First-principles data

Crystal & Space group & System & Functional & Result \\
\hline
Ge2Sb2S5 & P-3m1 & sheet, 2 layers & r²SCAN+rVV10 & mean distance to the nearest neighbour 2.670 Å; height between the outermost atoms 28.25 Å; mean spacing of the layers 15.55 Å \\
Co2Si(1 0 0) surface & #62 & t_film = 4.9 Å & PBE & mean distance to the nearest neighbour 2.297 Å; distance between the film's outermost nuclei 3.990 Å; shortest distance between two atoms 2.279 Å \\
Ti2HfCN2(1 1 0) surface & #139 & t_film = 6.6 Å & PBE & mean distance to the nearest neighbour 2.102 Å; distance between the film's outermost nuclei 4.625 Å; shortest distance between two atoms 2.008 Å \\
ZrSiC2(11-20) surface & #186 & t_film = 6.6 Å & PBEsol & mean distance to the nearest neighbour 1.914 Å; distance between the film's outermost nuclei 5.209 Å; shortest distance between two atoms 1.787 Å \\
NaSb(0 0 1) surface & #14 & t_film = 11.0 Å & PBEsol & mean distance to the nearest neighbour 3.024 Å; distance between the film's outermost nuclei 9.522 Å; shortest distance between two atoms 2.861 Å \\
Ru3Pt & Imm2 & (100) surface, 5.4 Å film & PBEsol & mean distance to the nearest neighbour 2.528 Å; distance between the film's outermost nuclei 4.141 Å; shortest distance between two atoms 2.484 Å \\
MgHgZnTe3(11-20) surface & #156 & t_film = 11.2 Å & PBEsol & mean distance to the nearest neighbour 2.681 Å; distance between the film's outermost nuclei 9.648 Å; shortest distance between two atoms 2.574 Å \\
RbLaO2(11-20) surface & #166 & t_film = 3.8 Å & PBE & mean distance to the nearest neighbour 2.333 Å; distance between the film's outermost nuclei 2.139 Å; shortest distance between two atoms 2.196 Å \\
ordered NiGe0.5Si0.5(1 0 0) surface & #31 & t_film = 5.0 Å & PBEsol & mean distance to the nearest neighbour 2.267 Å; distance between the film's outermost nuclei 3.342 Å; shortest distance between two atoms 2.228 Å \\
ordered Hf0.5Zr0.5N(0 0 1) surface & #141 & t_film = 6.8 Å & PBE & mean distance to the nearest neighbour 2.217 Å; distance between the film's outermost nuclei 4.804 Å; shortest distance between two atoms 2.117 Å \\
Mn2CoNi(1 1 0) surface & #123 & t_film = 8.1 Å & PBEsol & mean distance to the nearest neighbour 2.389 Å; distance between the film's outermost nuclei 6.111 Å; shortest distance between two atoms 2.313 Å \\
low-temperature Ni3Sn2(1 0 0) surface & - & t_film = 3.5 Å & PBEsol & mean distance to the nearest neighbour 2.487 Å; distance between the film's outermost nuclei 2.852 Å; shortest distance between two atoms 2.389 Å \\